Simulation summary

compound  symmetry  system  theory  result
Co4 Hf1 Y1  F-43m  -  r2SCAN  electronic density of states near the Fermi level (within about 0.4 eV) 0.779 states/eV per atom; spin polarization P close to the Fermi level -35.33 %; maximum site-projected spin moment 1.292 μ_B
Hf2 Rh1 Ti3  R-3m  -  WC  electronic density of states near the Fermi level (within about 0.4 eV) 1.221 states/eV per atom
Nb1 V4 Zr1  F-43m  point defect Ti(Zr), 1 out of 4  PBEsol  electronic density of states near the Fermi level (within about 0.4 eV) 1.494 states/eV per atom
YAu5  F-43m  Ni substituting for Au (6-fold site), 5% Ni  optPBE-vdW  electronic density of states near the Fermi level (within about 0.4 eV) 0.484 states/eV per atom
Al6 Ge2 Pd1  P31m  -  MN15-L  electronic density of states near the Fermi level (within about 0.4 eV) 0.305 states/eV per atom
Ag3 Bi1 Se4  I-42m  point defect Na(Ag) (site 1 of 2), 1 out of 12  HSE06  electronic density of states near the Fermi level (within about 0.4 eV) 0.168 states/eV per atom
Pd3Cd  Pm-3m  -  LDA  electronic density of states near the Fermi level (within about 0.4 eV) 0.891 states/eV per atom
As1 Rh1 Zr1  P31m  neutral point defect Rh(Zr), cell size N_atoms = 27  PBEsol  electronic density of states near the Fermi level (within about 0.4 eV) 0.590 states/eV per atom